DFT results

TM gives the Ir-Cu-Ni compound Ir4CuNi3 (Fmm2, no. 42) (remark: doubtful: it includes the strain energy of another functional's geometry) a mixing energy relative to IrNi and IrCu in the Pmmn structure of 6.397 meV per atom.